Simulation summary

According to r2SCAN+rVV10, Ti_Sb in BiSbTe3 [P2/m] (alloy with ordered site occupancies) has a Bader charge of the Ti atom (defect charge +1) of 1.54 e and a Bader charge of the Ti atom (defect charge 0) of 1.44 e.